Q: What does PET-MAD-S 1.6+D3(BJ) (machine-learned potential) give for SrGaSiH [P3m1] (-2.4% biaxial strain in the (10-10) plane) (remark: without LO-TO splitting)?
A: The top optical phonon is 1161 cm⁻¹.